At the mBEEF level, double perovskite NbLa2LiO6 (remark: doubtful: it includes the strain energy of another functional's geometry) shows a formation enthalpy of -3.36 eV/atom.
According to HSE06 hybrid DFT, Cd3Sn2Se3TeS (Cm) has a formation enthalpy of -0.48 eV/atom.
At the r2SCAN+D3(BJ) level, KHBr2 (R-3m) shows a formation enthalpy of -1.26 eV/atom.
At the MACE-MPA-0 (machine-learned potential) level, Ga3Ni4Ti (I4/mmm) shows a formation enthalpy of -0.44 eV/atom.